First-principles data

Task: estimate the r2SCAN result for TiSi(101)/Si(001) interface with Sc substituted for Ti (1.69×10¹⁴ cm⁻²) (remark: an idealized interface; this method failed its lab check).
Answer: interface segregation energy with respect to a bulk-like site in TiSi -0.13 eV and electron Schottky barrier height shift, doped minus undoped 0.00 eV

Task: estimate the r2SCAN+rVV10 with HSE06 band edges result for NaMgAs(001) with a MoP(101̄0) overlayer (remark: this method failed a lab check: a barrier's change between two metals on one substrate).
Answer: electron barrier height 1.67 eV and hole barrier height 0.08 eV

Task: estimate the r2SCAN+rVV10 with HSE06 band edges result for Au(111) on K-ended KMgF3(001) (cubic perovskite structure).
Answer: electron barrier height 6.09 eV

Q: What does r2SCAN+rVV10 give for Ca₂GeO₄(100) on a RbPrSe₂(101̄1) substrate?
A: The ideal work of separation (W_sep) is 0.70 J m-2, the minimum atom–atom distance between film and substrate is 2.51 Å and the interfacial dipole is -1.27 eV.

Task: estimate the r2SCAN+rVV10 result for LaOF(100) on a ML WSe₂ substrate (remark: an idealized interface; this method failed its lab check).
Answer: inverse interface capacitance (electronic response only) 7.7 m²/F and added EOT (electronic response only) 2.6 Å

Q: What does r2SCAN+rVV10 give for Fm-3m Ca(111) on I-42d MgSiAs2(110)?
A: The minimum atom–atom distance between film and substrate is 2.87 Å and the interfacial dipole is -0.63 eV.

Task: estimate the r2SCAN result for the InGaAs₂(001)/TiSi₂ interface.
Answer: interfacial energy 1.26 J m-2

Task: estimate the r2SCAN+rVV10 result for Nb(110) on a RhSi(110) substrate.
Answer: ideal work of separation (W_sep) 4.08 J m-2, minimum atom–atom distance between film and substrate 2.46 Å and work function difference (Nb minus RhSi) -0.45 eV

Q: What does r2SCAN+rVV10 give for ZnGeAs₂(110) on an AlAs(110) substrate?
A: The ideal work of adhesion is 1.77 J m-2, the d_min across the interface is 2.43 Å and the interfacial dipole is 0.12 eV.

Task: estimate the r2SCAN with HSE06 band edges result for the Si(100)/Er₅Si₃ interface, with segregated B (remark: this method failed its lab check; 4f levels left out).
Answer: electron barrier height 0.29 eV and hole barrier height 0.83 eV

Task: estimate the r2SCAN+rVV10 result for MgTi₂O₅(001) on a LiCoO₂(0001) substrate.
Answer: ideal work of separation (W_sep) 1.48 J m-2, minimum atom–atom distance between film and substrate 1.87 Å and interfacial dipole 0.74 eV

Q: What does HSE06 with spin–orbit coupling give for the interface of In₀.₇₅Ga₀.₂₅As₀.₁₈₇₅P₀.₈₁₂₅ with GaAs, (001) orientation, at the in-plane lattice constant of GaAs?
A: The electron barrier from In₀.₇₅Ga₀.₂₅As₀.₁₈₇₅P₀.₈₁₂₅ into GaAs is 0.142 eV, the hole barrier from In₀.₇₅Ga₀.₂₅As₀.₁₈₇₅P₀.₈₁₂₅ into GaAs is -0.215 eV, the computed band gap of In₀.₇₅Ga₀.₂₅As₀.₁₈₇₅P₀.₈₁₂₅ is 1.377 eV and the computed band gap of GaAs is 1.304 eV.

Task: estimate the r2SCAN+rVV10 result for Fm-3m PrN(100) on Fm-3m CeO2(110).
Answer: ideal work of separation (W_sep) 1.87 J m-2, minimum atom–atom distance between film and substrate 2.41 Å and interfacial dipole -0.09 eV

Task: estimate the r2SCAN+rVV10 result for hexagonal La(0001) on a CaSO₄(001) substrate (remark: this method failed a lab check: work of separation).
Answer: ideal work of separation (W_sep) 0.65 J m-2

Q: What does r2SCAN+rVV10 give for V₃Sn(100) on a CsPbCl₃(100) substrate (remark: this method failed a lab check: work of separation)?
A: The ideal work of separation (W_sep) is 1.47 J m-2.

Task: estimate the r2SCAN+rVV10 with HSE06 band edges result for the 2D heterostructure In2Se3-oct/GeSe (remark: unreliable, as it has next to no gap).
Answer: electron barrier from GeSe into In₂Se₃-oct -1.562 eV